tetragonal Sr$_{2}$ZrTiO$_{6}$ (P4/mmm), 1 + 1 superlattice | DFT-PBEsol (remark: doubtful) | direction-averaged hole mass m$_{h}$ (harmonic mean) 1.352 m0